compound & symmetry & functional & result \\
\hline
CoZn2Al4 & Cmcm & r2SCAN meta-GGA & calculated density 4.97 g cm⁻³; decomposition energy (negative if stable) 16 meV/atom; atomization energy per atom 3.35 eV/atom; N(EF) 0.18 per eV per atom \\
ZnCuNiLiSb2 & I212121 & r2SCAN meta-GGA & volume 17.5 Å³ per atom \\
CoHPO3·H2O & Pnma & r2SCAN+U+rVV10 & G-modulus 16 GPa; Young's modulus 42 GPa \\
MoBi23As8Te24 & P1 & HSE06 hybrid DFT & calculated Eg 0.33 eV \\
Y5La3O12 & Pm & HSE06 hybrid DFT & calculated Eg (direct) 6.40 eV; calculated Eg^SOC 6.35 eV; calculated density 5.88 g cm⁻³; decomposition energy (negative if stable) 58 meV/atom \\
MnO(SeO4) & C2/c & r2SCAN+U+rVV10 & bulk modulus 86 GPa \\
PtTa7B8 & Pmmm & r2SCAN meta-GGA & calculated density 14.49 g cm⁻³; decomposition energy (negative if stable) 9 meV/atom; atomization energy per atom 7.76 eV/atom; N(EF) 0.24 per eV per atom \\
Ir2Ru6Pr3CsSi6As2 & P-4m2 & r2SCAN meta-GGA & surface energy weighted by Wulff facet area fractions 0.74 J/m²; area fraction of the dominant facet family in the Wulff shape 71 %; Wulff shape flatness 4.95; crystal elongation from the Wulff construction 1; Wadell sphericity of the Wulff polyhedron 0.63; ΔEf (5 nm particle) -0.694 eV/atom \\